Computed values

When Pb2CuAuO4 (P4/mmm) (lattice fixed to that of Ba2CuAuO4) is calculated with DFT (r2SCAN), the mean distance to the closest neighbouring atom is 2.128 angstrom and the ⟨dNN⟩ (Pb site, 8-fold coordination) is 2.743 angstrom.

When CsSnGaF6 (P1) (-1.2% [001] uniaxial strain) is calculated with DFT (PBEsol) (remark: doubtful), the mean distance to the closest neighbouring atom is 2.055 angstrom and the minimum first-shell coordination distance d_min of F is 1.847 angstrom.